{"compound": "NiAs-type VS", "space_group": "P63/mmc", "system": "at 10 GPa", "method": "PBEsol", "density of states within about 0.2 eV of the Fermi energy [states/eV per atom]": 0.646, "mean Fermi velocity ⟨vF⟩ [10⁵ m/s]": 4.104}
{"compound": "Cs2SiH6", "space_group": "Fm-3m", "method": "PBEsol", "remark": "without LO-TO splitting", "highest Γ-point phonon frequency [cm^-1]": 1749}
{"compound": "C₃H₅N₉", "space_group": "P1̄, no. 2", "system": "P = 3 GPa", "method": "HSE06+BSE", "Eb (lowest direct exciton) [eV]": 0.966, "index of refraction n at a wavelength of 589 nm accounting for electron-hole attraction": 1.870}
{"compound": "Zr4CrS4", "space_group": "I4/m", "method": "PBEsol+DMFT", "theoretical band gap [eV]": 0.00}
{"compound": "Ni₂Pd₂Ag₄Fe₁₁Mn", "space_group": "I4mm, no. 107", "method": "PET-OMat-S (machine-learned potential)", "G_VRH [GPa]": 41.67, "VRH Young's modulus [GPa]": 109.9, "C11 [GPa]": 130.8, "C12 [GPa]": 76.44, "C13 [GPa]": 93.95, "C33 [GPa]": 123.8}
{"compound": "SrB₂S₄", "space_group": "R3̄, no. 148", "system": "(0001) plane strained biaxially by +3%", "method": "r2SCAN", "remark": "doubtful", "electron effective mass [mₑ]": 1.43}
{"compound": "MgMoO4", "space_group": "P4/nbm", "experiment": "MgMoO4 (C2/m): formation enthalpy -329.9 kcal/mol (298 K)", "method": "PBEsol", "heat of formation [eV atom⁻¹]": -2.29}
{"compound": "sanmartinite (WZnO₄)", "method": "PBEsol", "remark": "doubtful", "hole effective mass (harmonic mean over directions) [mₑ]": 1.069}